Simulation summary

Crystal; Symmetry; Theory; WGP extinction ratio at 193 nm [dB]; Transmittance of the wire-grid polariser at a wavelength of 193 nm [%]
KCuHfS3; Cmcm; Meep, on r2SCAN with the gap of HSE06; 37.2; 23
Mn7InN2; P4/mmm; Meep, on r2SCAN; 17.9; 28